Calculated properties

crystal	system	functional	remark	result
gallium zinc oxide (amorphous, 1 Ga per 2 Zn)	84 O atoms, defect-free, melt-quenched sample 3	r²SCAN	not checked against measurements; a learned potential made the glass	initial-state contribution to the oxygen 1s binding-energy shift, averaged over the 10 atoms bonded to 4 Zn and referenced to the average of all oxygen atoms -0.12 eV
amorphous In-Zn oxide (In:Zn = 1:5)	11 O atoms (those within 4 Å of the defect) at interstitial H (charge -1; as H on metal; nearest metals Zn at 1.7 Å, In at 1.9 Å, Zn at 2.7 Å, Zn at 2.8 Å and Zn at 3.0 Å)	r²SCAN	not checked against measurements; a learned potential made the glass; usually not the lowest form at this charge; includes a lasting rearrangement of the glass; without the cell's charged background, about 0.2 eV higher per unit of positive charge	mean initial-state O 1s core-level shift (CLS) in binding energy vs. the same atoms without the defect 0.01 eV
gallium zinc oxide (amorphous, 1 Ga per 5 Zn)	9 non-hydroxyl O atoms (those within 4 Å of the defect) at interstitial H (charge -1; as a hydroxyl; nearest metals Zn at 2.4 Å, Zn at 2.5 Å, Zn at 2.5 Å, Zn at 2.6 Å and Ga at 2.8 Å)	r²SCAN	not checked against measurements; a learned potential made the glass; metals trap two of the electrons, and in HSE06 such forms are almost never as stable as charge +1; includes a lasting rearrangement of the glass; without the cell's charged background, about 0.2 eV higher per unit of positive charge	mean initial-state O 1s core-level shift (CLS) in binding energy vs. the same atoms without the defect 0.09 eV
amorphous In-Ga-Zn oxide (In:Ga:Zn = 1:3:6)	13 O atoms (those within 4 Å of the defect) at an O vacancy holding one H (charge +1; as H on metal; the missing O was bonded to 3 In and 1 Zn; nearest metals In at 2.2 Å, In at 2.5 Å, Zn at 2.5 Å, In at 2.5 Å and In at 3.0 Å)	r²SCAN	not checked against measurements; a learned potential made the glass; without the cell's charged background, about 0.2 eV higher per unit of positive charge	mean initial-state O 1s core-level shift (CLS) in binding energy vs. the same atoms without the defect 0.13 eV